DFT results

Ge2 Ru3 Sc3 Si1(10-10) [P-62m], 12.0 Å thick by r2SCAN meta-GGA → mean distance to the nearest neighbour 2.554 Å, distance between the film's outermost nuclei 10.58 Å, shortest distance between two atoms 2.382 Å
Ga2 Mg1 Sr1 Zn1 [I-4m2] by r2SCAN meta-GGA → formation energy -0.4 eV/atom
Ta4GeSi [P4/mcc] by GGA-PBEsol → bulk modulus 221 GPa
Au1 Co1 K2 O4 [Amm2] by r2SCAN meta-GGA (remark: doubtful) → electron effective mass 4.46 m_e
Ag1 Al1 Sc1 Zn1 [F-43m], Sn_Al defect, sublattice concentration 1/8 by rev-vdW-DF2 (remark: doubtful: it includes the strain energy of another functional's geometry) → substitution energy 0.5 eV
Al4 Ca2 Pd3 Pt1 [P-4m2], neutral Pt_Pd defect (5-fold site), 30-atom supercell, referenced to the pure elements by MACE-MPA-0 (machine-learned potential) → formation energy -0.8 eV
HfTi2V2N5 [I4/mmm], (110) surface, 8.5 Å film by HISS → calculated band gap 0.0 eV
Mo1 Rh1 Ta1 Ti1(110) [F-43m], 11.1 Å thick by MGGAC → density of states within about 0.2 eV of the Fermi level 0.612 states/eV per atom
AuSn2Sb [R-3m] by HSE06 hybrid DFT → density of states within about 0.2 eV of the Fermi level 0.353 states/eV per atom, mean Fermi velocity 11.50 10⁵ m/s
BaAg2BSe4 [I-42m], neutral B vacancy, 32-atom cell, from the pure elements by PET-OMAD-S (machine-learned potential) → formation energy 1.8 eV
La9AlSn2 [P4/mmm], neutral La vacancy (site 2 of 4), 24-atom cell, from the pure elements by r²SCAN+SOC (remark: doubtful: it includes the strain energy of another functional's geometry) → formation energy 1.2 eV
CrPt5, (010) film, about 12 Å thick by GGA-PBEsol → work function 5.5 eV
Co2 Ni1 Rb2 S4(110) [Fmmm], 4.9 Å thick by r²SCAN+rVV10 → electron affinity 2.3 eV
C1 N1 Sc3 Sn1 [P-3m1], neutral Sc_Sn defect, 36-atom supercell, referenced to the pure elements by vdW-DF-C09 (remark: doubtful: it includes the strain energy of another functional's geometry) → formation energy 1.5 eV
Co1 Ni2 Sn4(001) [C2/m], 10.0 Å thick by HSEsol+SOC (remark: doubtful: it includes the strain energy of another functional's geometry) → surface energy 1.0 J/m2
Mg2 S5 Se1 Zn4 [Cm] by r2SCAN meta-GGA → calculated widest gap near the Fermi level 2.711 eV, calculated gap between filled and empty levels 2.711 eV
Nb2 Pd1 S6 [C2/m], W_Nb defect, sublattice concentration 1/6 by HSE06+D3(BJ) → density of states within about 0.4 eV of the Fermi level 0.117 states/eV per atom
C1 Ge13 [I-4m2], Ga_Ge defect (site 4 of 7), sublattice concentration 1/26 by GGA-PBEsol → substitution energy 0.1 eV
ordered SnS0.2Se0.8(100) [I4/mmm], 8.4 Å thick by r2SCAN meta-GGA → calculated band gap 1.0 eV
Nb1 S8 W3 [Pm], Cl_S defect (site 7 of 8), sublattice concentration 1/32 by rev-vdW-DF2 → density of states within about 0.4 eV of the Fermi level 0.234 states/eV per atom
Mo1 Pd8 [I4/mmm] by PET-OMAD-S (machine-learned potential) → lowest optical phonon at the zone centre (negative if imaginary) 120.1 cm⁻¹
Mn1 P1 Pt5 [P4/mmm], neutral V_Mn defect, 28-atom supercell, referenced to the pure elements by PET-OMat-S (machine-learned potential) → formation energy 2.1 eV
Al3 Pt2 Sr2(001) [C2/m], 12.9 Å thick by HISS → work function 3.2 eV
Mo1 S4 V1 [Cm] by rVV10 → density of states within about 0.2 eV of the Fermi level 0.576 states/eV per atom
ordered In0.125Ga0.125Al0.75N [P3m1], Si_Al defect (site 5 of 6), with 16.7% silicon by DFT-LDA (remark: doubtful) → net spin moment of the cell 0.192 μB, largest spin moment on one atom 0.050 μB
In1 Ti2 [Cmcm], Mg_In defect, sublattice concentration 1/12 by r²SCAN+SOC (remark: doubtful: it includes the strain energy of another functional's geometry) → substitution energy 1.1 eV
Zr2BiO2 [I4/mmm] by rMS-RPBEl → calculated band gap 0.0 eV
Ga6 Pt1 Sr1 [P4/mmm] by r²SCAN+SOC → density of states within about 0.4 eV of the Fermi level 0.267 states/eV per atom
Al1 Co1 Cu1 Mn1 [F-43m] by OFR2 (remark: doubtful: it includes the strain energy of another functional's geometry) → energy of mixing from MnCo2Al and MnCu2Al in the Fm-3m structure 61.10 meV/atom
In1 Na3 O8 P2 [C2/m] by r2SCAN meta-GGA → lattice constant a 8.635 Å, lattice constant b 5.465 Å, lattice constant c 7.023 Å
Se10 Sn2 Ti1 Zr2 [C2/m], two-dimensional (2D) nanosheet, 1 ML by DFT-LDA → ionization potential 5.9 eV
Hg5S2Te3 [I-4m2] by DFT-LDA → shear modulus (Hill average) 13.10 GPa, Young's modulus (Hill average) 36.30 GPa, elastic constant C11 79.69 GPa, elastic constant C12 33.01 GPa, elastic constant C13 46.71 GPa, elastic constant C33 61.87 GPa